Simulation summary

Crystal; Case; Functional; Remark; Result
amorphous phase of InGaZnO4 (3 K/ps quench); O atom (bonded to 1 In and 2 Ga at 1.79 to 2.25 Å), sample 3, generated by quenching, no defect introduced; r2SCAN with semicore states; "such values missed their lab check; a learned potential made the glass"; ¹⁷O quadrupolar coupling constant C_Q 4.97 MHz
amorphous In-Ga oxide (In:Ga = 3:1); "O atom (of a hydroxyl; neighbours In at 2.15 Å (which has 6 O), In at 2.27 Å (5 O); H at 0.967 Å; 0.97 Å from the defect) at interstitial H (charge -1; as a hydroxyl; nearest metals In at 2.5 Å, In at 2.7 Å, In at 2.7 Å, In at 2.7 Å and In at 2.8 Å)"; HSE06 on r2SCAN geometries; "such values missed their lab check; a learned potential made the glass; it may ionize in a larger cell; metals trap two of the electrons, and in HSE06 such forms are almost never as stable as charge +1; the sign means little, as η is near 1"; "¹⁷O quadrupolar coupling constant C_Q -5.86 MHz; quadrupole asymmetry parameter η 0.96"
amorphous phase of In-Ga-Zn-O with 1:3:6 cation stoichiometry; O atom (bonded to 1 Ga and 3 Zn at 1.87 to 2.21 Å), sample 3, generated by quenching, no defect introduced; LAK on r2SCAN geometries; "such values missed their lab check; a learned potential made the glass; the sign means little, as η is near 1"; ¹⁷O quadrupolar coupling constant C_Q -3.05 MHz
amorphous phase of In-Ga-Zn-O with 4:1:1 cation stoichiometry; "O atom (bonded to 2 In and 1 Zn; 2.89 Å from the defect) at an O vacancy (charge +2; the missing O was bonded to 3 In and 1 Zn; nearest metals In at 2.4 Å, In at 2.4 Å, In at 2.5 Å, Zn at 2.5 Å and Zn at 3.2 Å)"; HSE06 on r2SCAN geometries; "such values missed their lab check; a learned potential made the glass"; ¹⁷O quadrupolar coupling constant C_Q 5.98 MHz
amorphous phase of In-Ga-Zn-O with 2:1:1 cation stoichiometry; "O atom (bonded to 4 In; 2.61 Å from the defect) at an O vacancy holding two H (charge 0; as two H on metals; the missing O was bonded to 3 In and 1 Zn; nearest metals In at 2.0 Å, In at 2.2 Å, In at 2.3 Å, Zn at 3.1 Å and Ga at 3.6 Å)"; r²SCAN; "such values missed their lab check; a learned potential made the glass; the sign means little, as η is near 1"; "¹⁷O quadrupolar coupling constant C_Q 3.46 MHz; quadrupole asymmetry parameter η 0.90"
amorphous In-Ga-Zn oxide (In:Ga:Zn = 3:1:2); O atom (bonded to 1 In and 2 Ga at 1.85 to 2.06 Å), defect-free, quenched sample 3; r2SCAN with semicore states; "such values missed their lab check; a learned potential made the glass"; ¹⁷O quadrupolar coupling constant C_Q 4.64 MHz
glassy In2O3; "O atom (bonded to 4 In; 2.88 Å from the defect) at interstitial H (charge +1; as a hydroxyl; nearest metals In at 2.6 Å, In at 2.6 Å, In at 2.7 Å, In at 3.1 Å and In at 3.3 Å)"; LAK on r2SCAN geometries; "such values missed their lab check; a learned potential made the glass"; ¹⁷O quadrupolar coupling constant C_Q -1.09 MHz
amorphous phase of In-Ga-Zn-O with 10:1:1 cation stoichiometry; "O atom (bonded to 3 In and 1 Ga; to 2 In and 1 Ga without the defect; 2.93 Å from the defect) at interstitial H (charge -1; as H on metal; nearest metals In at 1.8 Å, In at 1.9 Å, Ga at 3.1 Å, Ga at 3.3 Å and In at 3.3 Å)"; r²SCAN; "such values missed their lab check; a learned potential made the glass; usually not the lowest form at this charge; includes a lasting rearrangement of the glass"; "¹⁷O quadrupolar coupling constant C_Q 3.17 MHz; quadrupole asymmetry parameter η 0.85"
amorphous In-Ga-Zn oxide (In:Ga:Zn = 1:3:2); O atom (bonded to 3 Ga and 1 Zn at 1.88 to 2.18 Å), defect-free, quenched sample 7; HSE06 on r2SCAN geometries; "such values missed their lab check; a learned potential made the glass"; ¹⁷O quadrupolar coupling constant C_Q -2.00 MHz
a-In-Zn-O (cation ratio In:Zn = 5:1); "O atom (bonded to 3 In; 3.46 Å from the defect) at interstitial H (charge +1; as a hydroxyl; nearest metals In at 2.5 Å, In at 2.6 Å, In at 2.7 Å, In at 2.9 Å and In at 3.0 Å)"; HSE06 on r2SCAN geometries; "such values missed their lab check; a learned potential made the glass"; ¹⁷O quadrupolar coupling constant C_Q 5.05 MHz
amorphous phase of In-Ga-Zn-O with 2:1:2 cation stoichiometry; O atom (bonded to 2 In, 1 Ga and 1 Zn at 1.97 to 2.25 Å), sample 2, generated by quenching, no defect introduced; r2SCAN with semicore states; "such values missed their lab check; a learned potential made the glass"; ¹⁷O quadrupolar coupling constant C_Q 2.65 MHz
amorphous phase of In-Ga-Zn-O with 4:2:3 cation stoichiometry; O atom (bonded to 1 In, 1 Ga and 2 Zn at 1.97 to 2.15 Å), sample 2, generated by quenching, no defect introduced; r²SCAN; "such values missed their lab check; a learned potential made the glass"; "¹⁷O quadrupolar coupling constant C_Q 3.93 MHz; quadrupole asymmetry parameter η 0.56"
amorphous phase of In-Ga-Zn-O with 2:1:3 cation stoichiometry; "O atom (bonded to 1 In and 3 Zn; 2.68 Å from the defect) at interstitial H (charge -1; as a hydroxyl; nearest metals Zn at 2.4 Å, Zn at 2.6 Å, In at 2.7 Å, In at 2.7 Å and Zn at 2.8 Å)"; LAK on r2SCAN geometries; "such values missed their lab check; a learned potential made the glass; it may ionize in a larger cell; metals trap two of the electrons, and in HSE06 such forms are almost never as stable as charge +1; includes a lasting rearrangement of the glass"; ¹⁷O quadrupolar coupling constant C_Q 2.98 MHz